Compound, Symmetry, System, Functional, Remark, Result
rhombohedral Hf3SSe5, "R3, no. 146", -, optB88-vdW, -, hole mass (harmonic mean over directions) 0.338 m_e
GaAlSiO5, Pc, -, GGA-PBE, -, hole mass (harmonic mean over directions) 2.442 m_e
monoclinic AlInN6Sc4, "C2/m, no. 12", -, PW91, -, hole mass (harmonic mean over directions) 0.481 m_e
Be4Te3Se, P-43m, -, GLLB-SC, -, hole mass (harmonic mean over directions) 0.312 m_e
hexagonal S2W, "P63/mmc, no. 194", "two-dimensional structure, 3 layers", rev-vdW-DF2, -, hole mass (harmonic mean over directions) 0.758 m_e
monoclinic ordered GeSb2Se0.5Te3.5, "Cm, no. 8", -, rev-vdW-DF2, doubtful: the gap is so narrow that the bands may be inverted, hole mass (harmonic mean over directions) 0.203 m_e
PdPtSe2Te2, -, two-dimensional structure, GGA-PBE, -, hole mass (harmonic mean over directions) 0.752 m_e
rhombohedral BiS2SbSe, "R3m, no. 160", -, rev-vdW-DF2, -, hole mass (harmonic mean over directions) 0.354 m_e; energy of mixing from BiSbS3 and BiSbSe3 in the R3m structure -11.25 meV/atom
hexagonal ordered Ge1.5Sn1.5N4, "P-6, no. 174", -, GGA-PBE, doubtful, hole mass (harmonic mean over directions) 1.918 m_e
monoclinic Ge2PbSSe3Sn, "Cm, no. 8", -, GLLB-SC, -, hole mass (harmonic mean over directions) 0.795 m_e
monoclinic ordered Sn0.5Ge0.5Se0.75Te0.25, "Pm, no. 6", "two-dimensional structure, 1 layer", rev-vdW-DF2, -, hole mass (harmonic mean over directions) 0.157 m_e
monoclinic ordered InSe0.75S0.25, "Pm, no. 6", -, optB86b-vdW, -, hole mass (harmonic mean over directions) 0.280 m_e
monoclinic AlAs3In2, "Pm, no. 6", -, r²SCAN+D3(BJ), -, hole mass (harmonic mean over directions) 0.126 m_e
monoclinic GeSe6Sn2, "C2/m, no. 12", "two-dimensional structure, 1 layer", r²SCAN+D3(BJ), -, hole mass (harmonic mean over directions) 0.379 m_e
Zn5S2Se2Te, Imm2, -, GGA-PBEsol, doubtful, hole mass (harmonic mean over directions) 0.276 m_e
rhombohedral AlCaInO4, "R3m, no. 160", -, GGA-PBEsol, doubtful, hole mass (harmonic mean over directions) 8.820 m_e
monoclinic In6SSe2Te3, "Cm, no. 8", -, r²SCAN, -, hole mass (harmonic mean over directions) 0.129 m_e
rhombohedral ordered Mg0.5Zn0.5Se, "R3m, no. 160", -, DFT-LDA, -, hole mass (harmonic mean over directions) 0.270 m_e
rhombohedral ordered AgAl0.25Ga0.75O2, "R-3m, no. 166", -, WC, -, hole mass (harmonic mean over directions) 0.721 m_e; highest zone-centre vibration of the computed cell 664.6 cm⁻¹; energy of mixing from AgGaO2 and AgAlO2 in the R-3m structure 4.163 meV/atom
GaS, R-3m, "sheet, 1 layer", PBE+D4, -, hole mass (harmonic mean over directions) 3.679 m_e
monoclinic ordered In0.5Al0.25Ga0.25S0.5Se0.5, "Pm, no. 6", -, PBE+D3(BJ), -, hole mass (harmonic mean over directions) 0.300 m_e; energy of mixing from InGaSSe and InAlSSe in the Pm structure -10.47 meV/atom
orthorhombic AlB3N2P2, "Imm2, no. 44", -, GGA-PBE, doubtful, hole mass (harmonic mean over directions) 0.927 m_e
monoclinic ordered W0.5Mo0.5Se1.5Te0.5, "P2/m, no. 10", -, DFT-LDA, -, hole mass (harmonic mean over directions) 1.123 m_e
monoclinic CaCdI4, "P2/m, no. 10", "two-dimensional structure, 3 layers", PBE+D3(BJ), -, hole mass (harmonic mean over directions) 0.801 m_e